Simulation summary

GGA-PBEsol predicts that CoNi<sub>4</sub>Cu<sub>5</sub> (space group P-6m2, #187) (-3% (0001) biaxial strain) has a computed band gap of 0.00 eV.
HSE06@PBE predicts that ordered Ge<sub>2.5</sub>Si<sub>0.5</sub>N<sub>4</sub> (space group Pm, #6) (uniaxial [010] strain of -1%) has a computed band gap of 4.03 eV.